Simulation summary

MgAl (R-3m), -1% [1-100] uniaxial strain by PBE => density of states within about 0.2 eV of the Fermi energy 0.392 states/eV per atom, mean Fermi velocity ⟨v_F⟩ 12.46 10⁵ m/s, strain energy 0.328 meV/atom, tension-positive uniaxial stress -0.652 GPa
Na4Mg2CS2 (P4/mmm) by PBEsol => density of states within about 0.2 eV of the Fermi energy 0.391 states/eV per atom
hexagonal trirubidium arsenide by PBE+D4 (remark: doubtful) => density of states within about 0.2 eV of the Fermi energy 0.090 states/eV per atom
SnCuO2 (P4mm), at 3 GPa by LDA => density of states within about 0.2 eV of the Fermi energy 0.459 states/eV per atom, mean Fermi velocity ⟨v_F⟩ 3.430 10⁵ m/s
GaBNAs (P3m1) by r2SCAN+rVV10 => density of states within about 0.2 eV of the Fermi energy 0.204 states/eV per atom, mean Fermi velocity ⟨v_F⟩ 10.44 10⁵ m/s
ZnSnBi2 (R3m), [11-20]–[0001] shear strain: +1.5% by PBE => density of states within about 0.2 eV of the Fermi energy 0.169 states/eV per atom, mean Fermi velocity ⟨v_F⟩ 5.765 10⁵ m/s, strain energy 0.278 meV/atom, shear stress τ 0.185 GPa
zirconium(III) nitride (ZrN) (P63/mmc), (0001) plane strained biaxially by +0.8% by WC => density of states within about 0.2 eV of the Fermi energy 0.260 states/eV per atom
manganese monotelluride (MnTe) (Fm-3m) by PBE (remark: not the ground state) => density of states within about 0.2 eV of the Fermi energy 0.679 states/eV per atom, mean Fermi velocity ⟨v_F⟩ 5.221 10⁵ m/s, spin polarization near the Fermi level -27.22 %, largest on-site spin moment 3.946 μB [expt.: MnTe (NiAs type, P63/mmc): ordered moment = 5 μB (for Mn)]
Sr2HfRuO6 (P4/mmm), at 2 GPa by PBE (remark: doubtful) => density of states within about 0.2 eV of the Fermi energy 0.367 states/eV per atom, spin polarization near the Fermi level -0.08 %, largest on-site spin moment 1.032 μB
FePtPdNi (Pmmm), (010) plane strained biaxially by -4.5% by LDA => density of states within about 0.2 eV of the Fermi energy 1.034 states/eV per atom, mean Fermi velocity ⟨v_F⟩ 2.864 10⁵ m/s, spin polarization near the Fermi level -52.18 %, largest on-site spin moment 2.954 μB
RbCuAlN2 (P-4m2) by LDA => density of states within about 0.2 eV of the Fermi energy 0.682 states/eV per atom, spin polarization near the Fermi level 7.47 %, largest on-site spin moment 0.081 μB
NiCuAl3 (I4mm) by r2SCAN => density of states within about 0.2 eV of the Fermi energy 0.376 states/eV per atom
Pb2ZrNbO6 (P4/mmm) by LAK => density of states within about 0.2 eV of the Fermi energy 0.337 states/eV per atom
SnCSi6 (R3m), (0001) plane strained biaxially by +1% by PW91 (remark: doubtful) => density of states within about 0.2 eV of the Fermi energy 0.082 states/eV per atom
Mn2MgB2 (Cmmm) by PBEsol => density of states within about 0.2 eV of the Fermi energy 0.644 states/eV per atom
Fe2Ni (P-3m1), (10-10) plane strained biaxially by -0.75% by revPBE => density of states within about 0.2 eV of the Fermi energy 1.214 states/eV per atom, mean Fermi velocity ⟨v_F⟩ 2.707 10⁵ m/s, spin polarization near the Fermi level -48.91 %, largest on-site spin moment 2.459 μB
Fe2SiP (Pmc21), spin-paired calculation by r2SCAN => density of states within about 0.2 eV of the Fermi energy 0.511 states/eV per atom
AuCu2AsSe4 (P-42m) by PBE => density of states within about 0.2 eV of the Fermi energy 0.565 states/eV per atom
WC (R3m) by LDA => density of states within about 0.2 eV of the Fermi energy 0.416 states/eV per atom, mean Fermi velocity ⟨v_F⟩ 4.633 10⁵ m/s
dhcp elemental magnesium (P63/mmc), starting from the P63/mmc structure by PBE (remark: doubtful) => density of states within about 0.2 eV of the Fermi energy 0.463 states/eV per atom, mean Fermi velocity ⟨v_F⟩ 8.995 10⁵ m/s
LaTaCoAu (Amm2) by LDA => density of states within about 0.2 eV of the Fermi energy 0.868 states/eV per atom, mean Fermi velocity ⟨v_F⟩ 3.004 10⁵ m/s
CuGaSeTe (P3m1) by PBE+D3(BJ) => density of states within about 0.2 eV of the Fermi energy 0.535 states/eV per atom
copper dialuminide (CuAl2) (I4/mmm) by PW91 => density of states within about 0.2 eV of the Fermi energy 0.348 states/eV per atom, mean Fermi velocity ⟨v_F⟩ 11.47 10⁵ m/s
TaRuCo2 (P4/mmm), [001]–[110] shear strain: +1.5% by PBEsol => density of states within about 0.2 eV of the Fermi energy 1.074 states/eV per atom, mean Fermi velocity ⟨v_F⟩ 3.122 10⁵ m/s